* *SiClI → *SiCl + *I on NiSi$_2$(111) (Si-terminated): rev-vdW-DF2 (remark: this method missed its lab check; no saddle, as the path falls straight to the products; the top lies below the separated reactants or products) energy of the proposed path's top above the adsorbed reactant -0.06 eV
* gas-phase dissociation TeMe(NHMe) → Te(NHMe) + CH3: PBE0-D3(BJ)//ωB97X-D3(BJ) (remark: not checked against measurements) bond dissociation energy at 0 K 2.09 eV
* m-ZrO$_2$, (Ti$_{Zr}$ + C$_{O}$) complex, charge -2, at a 4-fold site of O, C1 symmetry, atom: the defect's C, with 1 Ti, 3 Zr and 3 O as neighbours: r²SCAN (remark: the structure may be metastable in r2SCAN) single-atom (Einstein) wavenumber (stiffest axis, with all other atoms held) 801 cm-1, single-atom (Einstein) wavenumber (middle axis, with all other atoms held) 622 cm-1, single-atom (Einstein) wavenumber (softest axis, with all other atoms held) 600 cm-1
* diamond cubic Si (Fd-3m), (Mn$_{i}$ + B$_{Si}$) complex, charge 0, spin 2, about Cs symmetry, nucleus: Si with 4 Si at 2.35 to 2.42 Å and 1 Mn at 2.81 Å, 2.81 Å from the atom with the most spin, mean of 2 alike: DD-PBE0 on HSE06 geometries net spin on the atom (in its Voronoi cell) -0.002 electrons
* Al on Hf's site in a stack of monoclinic HfO2(010) between W(110) electrodes with 5.6 more O per nm², 3.0 Å from the electrode's outer plane at interface 1, in the monoclinic HfO2, at a site bonded to 6 O, 9.4×10¹³ per cm²: r²SCAN (remark: one site in one model; another form of the defect shifts it differently; only its sign was checked against measurements) shift of the electron barrier (positive if the effective work function rises) 0.10 eV
* the gas-phase dissociative ionization e⁻ + Ta(NEt)Br3 → Ta(NEt)Br2 + Br⁺ + 2 e⁻: ωB97M-V//ωB97X-D3(BJ) (remark: not checked against measurements) thermochemical threshold energy at 0 K 15.83 eV
* Σ9 (771)/(-5-57) asymmetric tilt CSL boundary about the [1-10] axis in fcc Cu: PBEsol (remark: not checked against measurements; a lower structure may exist; may depend on the cell's size) work of separation 2.89 J/m²
* AlCl2I on the mixed aluminum/cobalt-terminated CoAl (110) surface: detailed balance with unit sticking on r2SCAN+rVV10//rev-vdW-DF2 (remark: the same calculation in rev-vdW-DF2 missed its lab check on binding energies; a pose with a barely broken bond is lower; some starts fell apart, so it may be short-lived; the slab's lower magnetic state isn't used) log10 of the desorption rate constant in s⁻¹ (200 °C) -10.0, log10 of the desorption rate constant in s⁻¹ (300 °C) -5.4, log10 of the desorption rate constant in s⁻¹ (400 °C) -2.1
* free pair of neutral cobalt and barium atoms, lowest state identified, negative values mean the barium end is negative: scalar-relativistic r2SCAN dipole moment (0.3 Å apart) 0.96 D, dipole moment (0.35 Å apart) 1.06 D, dipole moment (0.4 Å apart) -0.39 D, dipole moment (0.45 Å apart) -0.07 D, dipole moment (0.5 Å apart) 0.11 D, dipole moment (0.6 Å apart) -0.27 D
* a-Al$_2$O$_3$ (7.2 OH/nm²), MoO2Cl2 adsorbed on a full inhibitor layer of butanoic acid (bound by nPrCOOH + OH* → C4H7O2* + H2O; 4.5 per nm²), in-plane cell area 1.11 nm²: r2SCAN+rVV10 (remark: one patch of a glass that a learned potential made; the slab has a lower form) shortest distance from the molecule's Mo to an inhibitor's H 3.24 Å, height of the precursor's Mo above the undisturbed layer's top heavy atom -0.1 Å, net Bader charge of the adsorbed molecule -0.01 e
* extra H atom at an interstitial site near the amorphous HfO$_2$/amorphous InGa$_3$Zn$_2$O$_8$ interface, on the a-InGa$_3$Zn$_2$O$_8$ side, 1.1 Å from interface 1, bonds: 1 O at charge +1, 2 Zn at charge -1: HISS (remark: one site in one model; shallow levels aren't counted) stable charge across the gap of amorphous InGa3Zn2O8 1 e
* HfO$_2$ (Pca2₁) doped with Ce at 25% of the cation sublattice, cell relaxed to zero stress, single Hf$_{24}$Ce$_8$O$_{64}$ SQS, all units switched together through Pbcm, oxygen penetrating the cation planes: LDA (remark: the same calculation in r2SCAN+rVV10 missed its lab check; real films switch at far lower fields) intrinsic coercive field from the path's steepest slope (forward) 15.4 MV/cm, intrinsic coercive field from the path's steepest slope (backward) 15.3 MV/cm